First-principles data

Si-O bond breaking by HF(aq) in SiO2 modeled as a Si(OH)2F-OSi(OH)3 cluster, microsolvated with 1 extra H2O, 1 mol·L⁻¹ etchant, associative (via adduct) by ωB97M-V/C-PCM//B3LYP-D4 (remark: this method missed its lab check; in ωB97M-V/SMD it lies below a neighboring minimum, so is no barrier from that side) → Gibbs free energy change from the isolated reactants to the second transition state (hydrogen transfer) at 25 °C 33.7 kJ mol⁻¹
Ge–O bond cleavage in Ge(SiH3)3-OH (a cluster model of SiGe) by HF2⁻ in aqueous solution, 3 additional explicit water molecules, 1 M etchant, associative mechanism by LC-ωPBE-D3(BJ)/SMD//B3LYP-D4 (remark: this method missed its lab check; no saddle was found, so a constrained structure stands in for it) → Gibbs free energy of TS2 (Ge–O bond cleavage) relative to the separated reactants at 25 °C 36.5 kJ mol⁻¹
Ge–Ge bond rupture on HF2⁻ attack in aqueous medium (germanium represented by the cluster Ge(GeH3)(OH)F–GeH3), 3 additional explicit water molecules, 1 M etchant, associative mechanism by LC-ωPBE-D3(BJ)/SMD//B3LYP-D4 (remark: this method missed its lab check; no saddle was found, so a constrained structure stands in for it) → free energy of the second transition state (Ge–Ge bond breaking) with respect to the isolated reactants at 25 °C 145.4 kJ mol⁻¹
aqueous Si-Si bond cleavage of SiHF-Si by water with NH3 assisting, ten-atom silicon cage capped with H, edge site, as on the (100) face (cluster model), 3 additional explicit water molecules, 1 M etchant, associative mechanism by ωB97M-V/SMD//B3LYP-D4 (remark: this method missed its lab check; no saddle was found, so a constrained structure stands in for it) → free energy of the second transition state (Si–Si bond breaking) with respect to the isolated reactants at 25 °C 25.1 kJ mol⁻¹
Si–Si bond-breaking reaction between HF and the silicon model molecule SiH3-SiH3 in H2O solution, 4 additional explicit water molecules, 1 M etchant, associative mechanism by DLPNO-CCSD(T)/CBS//B3LYP-D4 plus ωB97M-V/SMD solvation (remark: this method missed its lab check; a structure keeps a stray imaginary mode) → G_TS2 − ΣG(isolated reactants) at 25 °C (cleavage of the Si–Si bond and transfer of H) 109.3 kJ mol⁻¹
Si–Si bond breaking by F⁻ attack on SiH2(SiH3)-SiH3 in water (cluster model for Si), 6 additional explicit water molecules, 1 M etchant, associative mechanism by r2SCAN-D4/SMD//B3LYP-D4 (remark: this method missed its lab check; no saddle was found, so a constrained structure stands in for it) → free energy of the second transition state (Si–Si bond breaking) with respect to the isolated reactants at 25 °C 99.3 kJ mol⁻¹, ΔG(TS3, Si–O formation) vs. separated reactants at 25 °C 110.8 kJ mol⁻¹
the aqueous oxidation of the Ge-Ge bond of GeH(GeH3)(OH)-GeH3 (a cluster model of germanium) by H2SO5, 3 further explicit waters, etchant at 1 mol/L, its parts already together, multistep oxidation by LC-ωPBE-D3(BJ)/SMD//B3LYP-D4 (remark: this method missed its lab check; in ωB97M-V/SMD it lies below a neighboring minimum, so is no barrier from that side) → Gibbs free energy change from the isolated reactants to the second transition state (hydrogen transfer) at 25 °C 15.0 kJ mol⁻¹
the aqueous cleavage of the Si-Ge bond of SiH2(OH)-GeH3 (a cluster model of SiGe) by acid hydrolysis with H3O⁺, 3 further explicit waters, etchant at 1 mol/L, direct path with no adduct by PBE0-D3(BJ)/SMD//B3LYP-D4 (remark: this method missed its lab check; in ωB97M-V/SMD it lies below a neighboring minimum, so is no barrier from that side; probably too high, as the hydronium must stay beside the bond) → free energy of the second transition state (2 hydrogen transfers) with respect to the isolated reactants at 25 °C 101.3 kJ mol⁻¹
Ge–O bond cleavage by aqueous F⁻ in Ge(OH)F2-OSiH3 (a cluster model of SiGe oxide), 3 additional explicit water molecules, 1 M etchant, associative mechanism by LC-ωPBE-D3(BJ)/SMD//B3LYP-D4 (remark: this method missed its lab check; in ωB97M-V/SMD it lies below a neighboring minimum, so is no barrier from that side) → Gibbs free energy change from the isolated reactants to the second transition state (hydrogen transfer) at 25 °C -9.7 kJ mol⁻¹, ΔG_TS4 relative to the sum of the isolated reactants (H transfer, T = 25 °C) -0.6 kJ mol⁻¹
rupture of the Si–N linkage upon HF2⁻ attack on Si(NH2)2F–NHSiH3 (a molecular model of silicon nitride) in aqueous media, 6 additional explicit water molecules, 1 M etchant, associative mechanism by PBE0-D3(BJ)/SMD//B3LYP-D4 (remark: this method missed its lab check) → ΔG_TS2 relative to the free reactants (Si-O bond forming, T = 25 °C) 23.8 kJ mol⁻¹, free energy of the third transition state (2 hydrogen transfers) relative to the isolated reactants at 25 °C 16.0 kJ mol⁻¹
scission of the Zn-O bond of Zn(OH)(H2O)2-OZn(OH)(H2O)2 by oxalic acid in aqueous medium, with Zn(OH)(H2O)2-OZn(OH)(H2O)2 a cluster model of an oxide of In, Ga, Zn or Sn such as IGZO or ITO, extra explicit waters: 3, etchant: 1 M, path: new group binds to the metal first by r2SCAN-D4/SMD//B3LYP-D4 (remark: this method missed its lab check; no saddle was found, so a constrained structure stands in for it; includes the metal's uptake of water; the metal may hold too few waters; forms with a further bridge, which can be much lower, were left out) → ΔG_TS2 relative to the free reactants (Zn-O bond forming, T = 25 °C) -84.1 kJ mol⁻¹
aqueous cleavage of the Si-O bond of Si(OSiH3)2(O⁻)-OSiH3 (a cluster model of SiO2 in an alkali) by HF with H3O⁺, with 3 extra water molecules treated explicitly, 1 mol L⁻¹ preassembled etchant, via an associative pathway by PBE0-D3(BJ)/SMD//B3LYP-D4 (remark: this method missed its lab check; in ωB97M-V/SMD it lies below a neighboring minimum, so is no barrier from that side) → Gibbs free energy change from the isolated reactants to the second transition state (hydrogen transfer) at 25 °C -44.1 kJ mol⁻¹, Gibbs energy ΔG of the Si–O bond-breaking transition state TS3 at 25 °C referenced to infinitely separated reactants -37.6 kJ mol⁻¹
aqueous cleavage of the Ge-Ge bond of Ge(OGeH3)2(GeH3)-GeH3 (a cluster model of germanium under its native oxide) by F⁻, reactants plus 3 explicit H2O, etchant conc. 1 M, direct non-adduct route by LC-ωPBE-D3(BJ)/SMD//B3LYP-D4 (remark: this method missed its lab check; no saddle was found, so a constrained structure stands in for it; in ωB97M-V/SMD it lies below a neighboring minimum, so is no barrier from that side) → ΔG_TS2 relative to the free reactants (Ge-O bond forming, T = 25 °C) 131.4 kJ mol⁻¹
the aqueous cleavage of the Si-N bond of Si(SiH3)3-NHSiH3 (a cluster model of silicon-rich nitride) by acid hydrolysis with H3O⁺, 3 further explicit waters, etchant at 1 mol/L, associative path by PBE0-D3(BJ)/SMD//B3LYP-D4 (remark: this method missed its lab check; in ωB97M-V/SMD it lies below a neighboring minimum, so is no barrier from that side) → G(TS2) − G(separated reactants) for Si–N bond breaking with H transfer at 25 °C 31.5 kJ mol⁻¹
Mo-O bond breaking by HF(aq) in MoO3 modeled as a MoO2(OH)-OMoO2OH cluster, 1 further explicit water, 1 mol/L etchant, metal-first pathway (the new group binds the metal first) by ωB97M-V/C-PCM//B3LYP-D4 (remark: this method missed its lab check; no saddle was found, so a constrained structure stands in for it; includes the metal's uptake of water; the metal may hold too few waters; forms with a further bridge, which can be much lower, were left out) → Gibbs free energy of TS2 (Mo–O bond cleavage) relative to the separated reactants at 25 °C 27.5 kJ mol⁻¹
aqueous-phase Si–C bond cleavage by H2O in a SiF3-CH3 cluster model of low-k organosilicate glass, 6 additional explicit water molecules, pure water, associative mechanism by ωB97M-V/SMD//B3LYP-D4 (remark: this method missed its lab check; in ωB97M-V/SMD it lies below a neighboring minimum, so is no barrier from that side) → free energy of the second transition state (2 hydrogen transfers) with respect to the isolated reactants at 25 °C 31.2 kJ mol⁻¹
In–P bond cleavage in In(OH)2(H2O)-PH2 (a cluster model of InP) by OH⁻ in aqueous solution, without additional explicit water molecules, etchant 1 mol L⁻¹, hydrolysis route by r2SCAN-D4/SMD//B3LYP-D4 (remark: this method missed its lab check; in ωB97M-V/SMD it lies below a neighboring minimum, so is no barrier from that side; includes the metal's uptake of water; the metal may hold too few waters; with so few waters the separated reactants lie too high, so the etchant seems too reactive) → Gibbs free energy change from the isolated reactants to the second transition state (hydrogen transfer) at 25 °C 0.7 kJ mol⁻¹
Si–Cl bond cleavage by F⁻ in SiH(SiH3)2–Cl (a cluster model of halogen-etched silicon) in aqueous solution, 3 additional explicit water molecules, 1 M etchant, associative mechanism by LC-ωPBE-D3(BJ)/SMD//B3LYP-D4 (remark: this method missed its lab check; no saddle was found, so a constrained structure stands in for it) → Gibbs free energy of TS2 (Si–Cl bond cleavage) relative to the separated reactants at 25 °C -17.6 kJ mol⁻¹
reaction in which Br2 in water oxidizes the indium–phosphorus bond of the InP model cluster In(OH)2(H2O)-PH2, 3 extra explicit H2O, [etchant] = 1 M, multistep oxidation pathway by LC-ωPBE-D3(BJ)/SMD//B3LYP-D4 (remark: this method missed its lab check; no saddle was found, so a constrained structure stands in for it; in ωB97M-V/SMD it lies below a neighboring minimum, so is no barrier from that side; includes the metal's uptake of water; the metal may hold too few waters) → ΔG_TS2 relative to the free reactants (P-Br bond forming, T = 25 °C) -177.0 kJ mol⁻¹
the aqueous cleavage of the Si-N bond of Si(NHSiH3)2F-NHSiH3 (a cluster model of silicon nitride) by water (helped by H3PO4), 3 further explicit waters, etchant at 1 mol/L, associative path by ωB97M-V/SMD//B3LYP-D4 (remark: this method missed its lab check) → Gibbs free energy change from the isolated reactants to the second transition state (hydrogen transfer) at 25 °C 35.8 kJ mol⁻¹, ΔG of the second intermediate vs. separated reactants (adduct, 25 °C) 8.3 kJ mol⁻¹
aqueous-phase reaction Si(CH2CH2CF3)(OH)2-OSiH3 + HF breaking the Si-O bond (cluster model of a low-k film or silane monolayer), 3 additional explicit water molecules, 1 M etchant, associative mechanism by LC-ωPBE-D3(BJ)/SMD//B3LYP-D4 (remark: this method missed its lab check; in ωB97M-V/SMD it lies below a neighboring minimum, so is no barrier from that side) → Gibbs free energy change from the isolated reactants to the second transition state (hydrogen transfer) at 25 °C 53.4 kJ mol⁻¹, Gibbs energy ΔG of the Si–O bond-breaking transition state TS3 at 25 °C referenced to infinitely separated reactants 56.2 kJ mol⁻¹
Si–N bond cleavage in the silicon nitride cluster model SiH(OH)2-NHSiH3 by HF with H3PO4 in aqueous solution, with 3 extra water molecules treated explicitly, 1 mol L⁻¹ preassembled etchant, via an associative pathway by r2SCAN-D4/SMD//B3LYP-D4 (remark: this method missed its lab check; no saddle was found, so a constrained structure stands in for it) → Gibbs free energy of TS2 (Si–N bond cleavage) relative to the separated reactants at 25 °C -16.0 kJ mol⁻¹
rupture of the Si–N linkage upon H2F3⁻ attack on SiH(OH)2–NHSiH3 (a molecular model of silicon nitride) in aqueous media, 3 additional explicit water molecules, 1 M etchant, associative mechanism by ωB97M-V/SMD//B3LYP-D4 (remark: this method missed its lab check; in ωB97M-V/SMD it lies below a neighboring minimum, so is no barrier from that side) → Gibbs free energy of TS2 (Si–N bond cleavage) relative to the separated reactants at 25 °C -15.8 kJ mol⁻¹
Si–N bond cleavage in Si(CH3)2(NH2)-NHSiH3 (SiCN cluster model) by HF with HCl in aqueous solution, with 3 extra water molecules treated explicitly, 1 mol L⁻¹ preassembled etchant, via an associative pathway by ωB97M-V/C-PCM//B3LYP-D4 (remark: this method missed its lab check; in ωB97M-V/SMD it lies below a neighboring minimum, so is no barrier from that side) → Gibbs free energy change from the isolated reactants to the second transition state (hydrogen transfer) at 25 °C -45.4 kJ mol⁻¹
Ge–Si bond cleavage in Ge(OH)F2-SiH3 (a cluster model of SiGe) by HF2⁻ in aqueous solution, 3 additional explicit water molecules, 1 M etchant, associative mechanism by PBE0-D3(BJ)/SMD//B3LYP-D4 (remark: this method missed its lab check; in ωB97M-V/SMD it lies below a neighboring minimum, so is no barrier from that side) → Gibbs energy change from the separated reactants to transition state 2 (formation of the Ge–F bond accompanied by hydrogen transfer) at 25 °C 44.8 kJ mol⁻¹
the aqueous oxidation of the Si-Sb bond of SiH2(OH)-SbH2 (a cluster model of antimony-doped silicon) by H2O2 with HCl, 3 further explicit waters, etchant at 1 mol/L, its parts already together, multistep oxidation by ωB97M-V/C-PCM//B3LYP-D4 (remark: this method missed its lab check; probably too high, as this functional overestimates saddles with a long O-O bond) → Gibbs energy of the second transition state relative to the separated reactants, Sb-O forms, Si-Sb breaks, O-O breaks and 3 H transfers, 25 °C 95.6 kJ mol⁻¹
Si–N bond cleavage by HF together with H3O⁺ in the silicon nitride cluster model Si(NH2)3-NHSiF3 in aqueous solution, with 3 extra water molecules treated explicitly, 1 mol L⁻¹ preassembled etchant, via an associative pathway by LC-ωPBE-D3(BJ)/SMD//B3LYP-D4 (remark: this method missed its lab check; in ωB97M-V/SMD it lies below a neighboring minimum, so is no barrier from that side) → free energy of the second transition state (2 hydrogen transfers) with respect to the isolated reactants at 25 °C -69.2 kJ mol⁻¹
the aqueous cleavage of the Si-N bond of Si(NH2)2(OH)-NH2 (a cluster model of silicon nitride) by acid hydrolysis with H3O⁺, 3 further explicit waters, etchant at 1 mol/L, associative path by r2SCAN-D4/SMD//B3LYP-D4 (remark: this method missed its lab check; in ωB97M-V/SMD it lies below a neighboring minimum, so is no barrier from that side) → Gibbs free energy change from the isolated reactants to the second transition state (hydrogen transfer) at 25 °C -22.8 kJ mol⁻¹, free energy of the third transition state (2 hydrogen transfers) relative to the isolated reactants at 25 °C -23.9 kJ mol⁻¹
the aqueous cleavage of the Sn-O bond of Sn(OH)3-OIn(OH)2(H2O) (a cluster model of an oxide of In, Ga, Zn or Sn, such as IGZO or ITO) by HF with H3O⁺, 3 further explicit waters, etchant at 1 mol/L, its parts already together, a path on which the metal first binds the new group by ωB97M-V/SMD//B3LYP-D4 (remark: this method missed its lab check; in ωB97M-V/SMD it lies below a neighboring minimum, so is no barrier from that side; includes the metal's uptake of water; the metal may hold too few waters; forms with a further bridge, which can be much lower, were left out) → free energy of the second transition state (2 hydrogen transfers) with respect to the isolated reactants at 25 °C -136.6 kJ mol⁻¹
the aqueous cleavage of the Si-O bond of Si(OH)3-OC2H5 (a cluster model of deposited SiO2) by HF, 3 further explicit waters, etchant at 1 mol/L, associative path by LC-ωPBE-D3(BJ)/SMD//B3LYP-D4 (remark: this method missed its lab check; in ωB97M-V/SMD it lies below a neighboring minimum, so is no barrier from that side) → free energy of the second transition state (2 hydrogen transfers) with respect to the isolated reactants at 25 °C 48.6 kJ mol⁻¹
aqueous-phase oxidation of In(OH)2(H2O)-PH2 (a cluster representing InP) at the In-P bond by the HO2⁻ ion, 3 extra explicit H2O, [etchant] = 1 M, multistep oxidation pathway by ωB97M-V/SMD//B3LYP-D4 (remark: this method missed its lab check; in ωB97M-V/SMD it lies below a neighboring minimum, so is no barrier from that side; includes the metal's uptake of water; the metal may hold too few waters) → ΔG_TS2 relative to the free reactants (In-O bond forming, T = 25 °C) -343.6 kJ mol⁻¹
SiH2(SiH2)5 + HF2⁻ reaction in water (Si-Si cleavage at SiH2-SiH2, ring cluster model of a-Si), 3 additional explicit water molecules, 1 M etchant, associative mechanism by r2SCAN-D4/SMD//B3LYP-D4 (remark: this method missed its lab check; no saddle was found, so a constrained structure stands in for it) → free energy of the second transition state (Si–Si bond breaking) with respect to the isolated reactants at 25 °C 93.3 kJ mol⁻¹